Simulation summary

Q: What does r²SCAN give for BaLa2FeS5 in I4/mcm?
A: The volume is 24.1 Å³ per atom.